DFT results

Crystal  Space group  Method  Magnetic moment [μ_B/atom]
VRu8Si7  Pm-3m  DFT-r2SCAN  0.00